DFT results

| Crystal | Case | Method | Remark | Result |
|---|---|---|---|---|
| Ce-doped 180° (010) domain wall (Ce on the Hf site) in the polar orthorhombic Pca2_1 phase of HfO₂ | Pbca-type wall (tetragonal X2⁻ mode changes sign, polar layers in register), net charge 0, defect at fractional position (0, 0, 0) of the nonpolar parent, wall area 53 Å² per defect, wall migration by the shift-across path (O crosses the cation plane) | LDA on r2SCAN+rVV10 geometries | not checked against measurements | domain-wall step barrier through the defect, easier direction 0.878 eV; activation energy of the single wall step that crosses the defect, taken in the harder direction 0.932 eV; Ea for domain-wall motion past the defect (overall, easy direction) 0.926 eV; overall energy barrier for the domain wall to pass the defect, harder direction 0.940 eV; intrinsic domain-wall motion barrier (no defect) for the same wall area 0.840 eV |
| free-standing HfO₂ slab (parent phase: monoclinic P21/c, orientation: (1̄11), cation layers: 6) | bare slab, 2 Lu_Hf + 1 V_O per 44 Å² cell, Lu in the topmost cation layer | r2SCAN on r2SCAN+rVV10 geometries | not checked against measurements | solution energy (taking up bixbyite Lu2O3 and giving off monoclinic HfO2) -0.171 eV per Lu; doping-induced change in the vacuum level difference (dopant-side surface minus opposite surface) -0.89 eV |
| free pair of neutral silver and gold atoms | lowest-energy electronic solution found, vs. two non-interacting atoms | scalar-relativistic PBE0 | not checked against measurements | E_int at R = 1.5 Å 33.62 eV; E_int at R = 1.6 Å 21.10 eV; E_int at R = 1.8 Å 7.220 eV; E_int at R = 2 Å 1.268 eV; E_int at R = 2.2 Å -1.101 eV; E_int at R = 2.4 Å -1.878 eV |
| gaseous CH3C(CH2)C(CH2)2 | - | ωB97M-V//ωB97X-D3(BJ) | not checked against measurements | adiabatic ionization potential 7.73 eV |